Calculated properties

## K6InSn2 [R-3m]
r2SCAN results
real part of the dielectric constant at a wavelength of 633 nm: 2.8
optical dielectric constant (imaginary part, 633 nm): 6.3

## GaCuYCa [F-43m]
r2SCAN results
real part of the dielectric constant at a wavelength of 633 nm: 3.8
optical dielectric constant (imaginary part, 633 nm): 13

## Al<sub>2</sub>GaGe [R3m]
r2SCAN results
real part of the dielectric constant at a wavelength of 633 nm: -20
optical dielectric constant (imaginary part, 633 nm): 49

## Zr<sub>10</sub>Ge<sub>6</sub>C [P-31m]
r2SCAN results
real part of the dielectric constant at a wavelength of 633 nm: 9.1
optical dielectric constant (imaginary part, 633 nm): 18

## Hg<sub>4</sub>Rb<sub>3</sub>F<sub>12</sub> [Im-3]
r2SCAN results
real part of the dielectric constant at a wavelength of 633 nm: 1.7
optical dielectric constant (imaginary part, 633 nm): 0.09

## Al<sub>2</sub>Ag<sub>7</sub>Ca<sub>3</sub> [R-3m]
r2SCAN results
real part of the dielectric constant at a wavelength of 633 nm: -15
optical dielectric constant (imaginary part, 633 nm): 10

## PdSbS [Pca21]
r2SCAN results
real part of the dielectric constant at a wavelength of 633 nm: 4.7
optical dielectric constant (imaginary part, 633 nm): 18

## Al<sub>8</sub>Cu<sub>4</sub>Hf [I4/mmm]
r2SCAN results
real part of the dielectric constant at a wavelength of 633 nm: -7.4
optical dielectric constant (imaginary part, 633 nm): 30